| crystal | symmetry | system | method | remark | result |
|---|---|---|---|---|---|
| Ag7Cu2 | P-1, triclinic | (1 0 0) slab, 19.2 Å film | MACE-MPA-0 (machine-learned potential) | doubtful: a label or description may not fit the structure that was computed | surface energy 0.92 J/m2 |
| Ca2Rh4InGa3 | C222, orthorhombic | - | r2SCAN+SOC | - | density of states within about 0.4 eV of the Fermi level 0.388 states/eV per atom |
| Ta4CrMn | Amm2, orthorhombic | - | DFT-r2SCAN | doubtful: a missing or small moment may come from starting with too little spin, or none | energy of formation 0.08 eV/atom |
| Ge2SeTe | P21/m, monoclinic | ultrathin sheet, 1 layer | DFT-HSE06 | - | ionization energy 4.40 eV |
| CrNbCN | R3m, rhombohedral | (11-20) slab, 7.6 Å film | DFT-HSE06 | doubtful | work function 3.67 eV |
| Y3Rh4In7 | P-1, triclinic | neutral In self-interstitial (In(i)), 28-atom cell | DFT-HSE06 | - | density of states within about 0.4 eV of the Fermi level 0.395 states/eV per atom |
| Y3CuO | Cmcm, orthorhombic | neutral Cu vacancy (V(Cu)), 30-atom cell, from the pure elements | MACE-MPA-0 (machine-learned potential) | - | defect formation energy 1.11 eV |
| MgAg2GeS4 | I-4, tetragonal | (1 0 0) slab, 8.5 Å film | vdW-DF3-opt2 | - | theoretical band gap 1.33 eV |
| V2Sn | I4/mmm, tetragonal | (1 0 0) slab, 8.1 Å film | DFT-PBEsol | - | density of states within about 0.2 eV of the Fermi level 0.882 states/eV per atom |
| NbCo3 | - | slab cut parallel to the (0001) plane, about 14 Å thick, with Rh for the outermost Co | DFT-PBEsol | - | density of states within about 0.2 eV of the Fermi level 1.187 states/eV per atom |
| Mg6Pd5Sn | C2/m, monoclinic | neutral N interstitial defect (N(i)), 24-atom cell, from the pure elements | OFR2 | doubtful: it includes the strain energy of another functional's geometry | defect formation energy 0.47 eV |
| LuBiO4 | C2/c | N substituting for O (3-fold site), 1 in 16 | DFT-HSE06 | - | lattice constant a 7.223 Å; lattice constant b 11.06 Å; lattice constant c 5.198 Å; mean distance from the doped site to its 3 nearest neighbours 2.241 Å; change in volume per atom 1.083 % |
| Ti2Nb3N5 | C2/m, monoclinic | (0 0 1) slab, 9.7 Å film | DFT-r2SCAN | - | surface energy 1.96 J/m2 |
| In3Ga2P4Sb | P1, triclinic | neutral Ga antisite on the Sb site (Ga(Sb)), 40-atom cell | DFT-r2SCAN | doubtful | theoretical gap between filled and empty levels 0.112 eV |
| CsSrBiBr6 | P312, trigonal | neutral Bi antisite on the Br site (Bi(Br)), 27-atom cell | EV93 | - | net spin moment of the cell 2.001 μB; largest spin moment on one atom 0.875 μB |
| Y6VO12 | R-3, rhombohedral | neutral O vacancy (Vac(O)) (next to 1 V), 38-atom cell | DFT-PBEsol | - | density of states within about 0.4 eV of the Fermi level 0.000 states/eV per atom; largest spin moment on one atom 0.000 μB |
| Pd3AuIn | Cmcm, orthorhombic | (1 0 0) slab, 4.6 Å film | DFT-HSE06 | doubtful: it includes the strain energy of another functional's geometry | surface energy 1.19 J/m2 |
| Pb4SSe3 | C2/m, monoclinic | (0 1 0) slab, 6.4 Å film | DFT-HSE06 | - | ionization energy 4.68 eV |
| Zr2Pt2AlBi | I-42d, tetragonal | - | DFT-HSE06 | - | theoretical band gap 1.29 eV |
| BaPd4Ge4 | I4/m, tetragonal | (0 0 1) slab, 9.5 Å film | DFT-PBEsol | - | work function 4.67 eV |
| Ti4Co | I4/m, tetragonal | Fe replacing Co (Fe(Co)), 1 in 5 | DFT-r2SCAN | - | lattice constant a 7.093 Å; lattice constant c 3.042 Å; mean distance from the doped site to its 8 nearest neighbours 2.553 Å; change in volume per atom 0.063 % |
| PtPdNi2SiGe3 | Pm, monoclinic | - | LAK | doubtful: it includes the strain energy of another functional's geometry | energy of mixing from PtPdNi2Ge4 and PtPdNi2Si4 in the Pm structure 7.091 meV/atom |
| Heusler TiCu2Al | - | Ag replacing Al (Ag(Al)), 1 in 8 | DFT-r2SCAN | - | density of states within about 0.4 eV of the Fermi level 0.369 states/eV per atom |
| MgRh2 | Fd-3m, cubic | Pb replacing Mg (Pb(Mg)), 6.25% Pb | DFT-PBEsol | - | density of states within about 0.4 eV of the Fermi level 1.057 states/eV per atom |